Within r²SCAN, an O atom (bonded to 4 In; 3.11 Å from the defect) at an O vacancy holding one H (charge +1; as H on metal; the missing O was bonded to 4 In; nearest metals In at 2.3 Å, In at 2.4 Å, In at 2.5 Å, In at 2.6 Å and In at 3.5 Å) in amorphous In2O3 (remark: such values missed their lab check; a learned potential made the glass) is found to have a ¹⁷O C_Q of 1.48 MHz and a ηQ of 0.84.
An O atom (bonded to 3 In and 1 Zn; 3.16 Å from the defect) at interstitial H (charge -1; as H on metal; nearest metals In at 1.8 Å, In at 2.0 Å, Zn at 2.4 Å, Zn at 2.7 Å and In at 3.2 Å) in amorphous 2:1:2 indium-gallium-zinc oxide was studied in HSE06 on r2SCAN geometries (remark: such values missed their lab check; a learned potential made the glass; usually not the lowest form at this charge), where its ¹⁷O C_Q equals 1.75 MHz.
Within r²SCAN, an O atom (bonded to 2 Ga and 1 Zn; to 3 Ga and 1 Zn without the defect; 3.08 Å from the defect) at interstitial H (charge -1; as a hydroxyl; nearest metals Ga at 2.2 Å, Ga at 2.7 Å, Ga at 2.7 Å, Ga at 2.8 Å and In at 3.0 Å) in amorphous 1:4:1 indium-gallium-zinc oxide (remark: such values missed their lab check; a learned potential made the glass; metals trap two of the electrons, and in HSE06 such forms are almost never as stable as charge +1; includes a lasting rearrangement of the glass) is found to have a ¹⁷O C_Q of -3.18 MHz and a ηQ of 0.33.
Within r²SCAN, an O atom (bonded to 3 Ga at 1.86 to 1.96 Å) in Ga2O3 with an amorphous structure (non-defective cell, melt-quench realization 6) (remark: such values missed their lab check; a learned potential made the glass) is found to have a ¹⁷O C_Q of 5.96 MHz and a ηQ of 0.82.
An O atom (bonded to 3 Ga; 3.61 Å from the defect) at an O vacancy (charge +2; the missing O was bonded to 2 Ga and 1 Zn; nearest metals Zn at 2.2 Å, Ga at 2.7 Å, Ga at 3.3 Å, Ga at 3.5 Å and Zn at 3.5 Å) in amorphous Ga-Zn oxide (Ga:Zn = 2:1) was studied in HSE06 on r2SCAN geometries (remark: such values missed their lab check; a learned potential made the glass), where its ¹⁷O C_Q equals 6.19 MHz.
Within r²SCAN, an O atom (neighbours Zn at 2.05 Å (which has 4 O), In at 2.21 Å (5 O), In at 2.22 Å (5 O), In at 2.27 Å (5 O); 1.64 Å from the defect) at an O vacancy (charge +2; the missing O was bonded to 2 In and 1 Zn; nearest metals Zn at 1.9 Å, In at 2.2 Å, In at 2.3 Å, In at 3.2 Å and In at 3.5 Å) in amorphous 10:1:1 indium-gallium-zinc oxide (remark: such values missed their lab check; a learned potential made the glass) is found to have a ¹⁷O C_Q of -2.07 MHz and a ηQ of 0.58.
An O atom (bonded to 3 In and 1 Ga; 2.85 Å from the defect) at an O vacancy holding two H (charge +2; as one H on metal and a hydroxyl; the missing O was bonded to 1 In and 2 Ga; nearest metals Ga at 1.8 Å, Ga at 2.0 Å, In at 2.6 Å, In at 3.3 Å and In at 3.3 Å) in amorphous In-Ga-O with In:Ga = 2:1 was studied in LAK on r2SCAN geometries (remark: such values missed their lab check; a learned potential made the glass; includes a lasting rearrangement of the glass), where its ¹⁷O C_Q equals 2.09 MHz.
An O atom (bonded to 2 In and 2 Zn; 3.74 Å from the defect) at an O vacancy with one H 2.5 Å away (charge -1; as H on metal; the missing O was bonded to 2 In, 1 Ga and 1 Zn; the metals nearest to the vacant site are In at 1.6 Å, Ga at 1.7 Å, Zn at 2.3 Å, In at 2.6 Å and In at 3.5 Å) in amorphous In-Ga-Zn oxide (In:Ga:Zn = 2:3:1) was studied in LAK on r2SCAN geometries (remark: such values missed their lab check; a learned potential made the glass; metals trap two of the electrons, and in HSE06 such forms are almost never as stable as charge +1), where its ¹⁷O C_Q equals -1.81 MHz.
An O atom (bonded to 1 Ga and 3 Zn at 1.88 to 2.19 Å) in amorphous Ga-Zn-O with Ga:Zn = 1:1 (non-defective cell, melt-quench realization 4) was studied in r²SCAN (remark: such values missed their lab check; a learned potential made the glass), where its ¹⁷O C_Q equals -3.26 MHz and its ηQ equals 0.49.
An O atom (bonded to 4 In; to 3 In without the defect; 3.91 Å from the defect) at an O vacancy (charge +2; the missing O was bonded to 3 In and 1 Ga; nearest metals Ga at 2.3 Å, In at 2.6 Å, In at 2.6 Å, In at 2.6 Å and Zn at 2.7 Å) in amorphous 4:1:1 indium-gallium-zinc oxide was studied in HSE06 on r2SCAN geometries (remark: such values missed their lab check; a learned potential made the glass; the sign means little, as η is near 1), where its ¹⁷O C_Q equals -3.10 MHz.
Within r²SCAN, an O atom (bonded to 1 Ga and 2 Zn; 3.45 Å from the defect) at an O vacancy holding one H (charge -1; as H on metal; the missing O was bonded to 1 Ga and 2 Zn; nearest metals Zn at 1.5 Å, Ga at 1.6 Å, Zn at 1.9 Å, Ga at 3.2 Å and Zn at 3.2 Å) in amorphous Ga-Zn-O with Ga:Zn = 1:2 (remark: such values missed their lab check; a learned potential made the glass; metals trap two of the electrons, and in HSE06 such forms are almost never as stable as charge +1; the sign means little, as η is near 1) is found to have a ¹⁷O C_Q of 4.67 MHz and a ηQ of 0.92.
An O atom (bonded to 1 In and 2 Ga; 3.12 Å from the defect) at an O vacancy with one H 3.7 Å away (charge -1; as H on metal; the missing O was bonded to 2 Ga and 1 Zn; the metals nearest to the vacant site are Zn at 1.4 Å, In at 1.9 Å, Zn at 2.3 Å, Ga at 3.0 Å and Zn at 3.3 Å) in amorphous In-Ga-Zn oxide (In:Ga:Zn = 1:1:2) was studied in HSE06 on r2SCAN geometries (remark: such values missed their lab check; a learned potential made the glass; metals trap two of the electrons, and in HSE06 such forms are almost never as stable as charge +1), where its ¹⁷O C_Q equals 5.21 MHz.
Within HSE06 on r2SCAN geometries, an O atom (bonded to 4 In; 3.70 Å from the defect) at an O vacancy (charge 0; the missing O was bonded to 2 In and 1 Ga; nearest metals Ga at 1.5 Å, In at 1.8 Å, In at 2.3 Å, Ga at 3.4 Å and Ga at 3.4 Å) in amorphous In-Ga-O with In:Ga = 1:2 (remark: such values missed their lab check; a learned potential made the glass) is found to have a ¹⁷O C_Q of 4.86 MHz.
An O atom (bonded to 2 In and 2 Zn; 3.85 Å from the defect) at interstitial H (charge -1; as H on metal; nearest metals Zn at 1.8 Å, In at 1.9 Å, In at 2.3 Å, Zn at 2.8 Å and Zn at 3.2 Å) in amorphous In-Zn-O with In:Zn = 1:2 was studied in LAK on r2SCAN geometries (remark: such values missed their lab check; a learned potential made the glass; usually not the lowest form at this charge; includes a lasting rearrangement of the glass), where its ¹⁷O C_Q equals -2.45 MHz.
Within LAK on r2SCAN geometries, an O atom (bonded to 2 Ga and 1 Zn; 3.35 Å from the defect) at an O vacancy (charge +2; the missing O was bonded to 2 In and 1 Ga; nearest metals In at 2.2 Å, Ga at 2.8 Å, In at 3.0 Å, Zn at 3.2 Å and Ga at 3.3 Å) in amorphous 1:3:2 indium-gallium-zinc oxide (remark: such values missed their lab check; a learned potential made the glass) is found to have a ¹⁷O C_Q of 4.77 MHz.
An O atom (bonded to 1 In, 1 Ga and 1 Zn; 3.62 Å from the defect) at interstitial H (charge +1; as a hydroxyl; nearest metals Ga at 2.4 Å, Zn at 2.5 Å, In at 2.9 Å, Zn at 3.0 Å and Ga at 3.3 Å) in amorphous InGaZnO4 (cooled at 3 K/ps) was studied in LAK on r2SCAN geometries (remark: such values missed their lab check; a learned potential made the glass), where its ¹⁷O C_Q equals 5.51 MHz.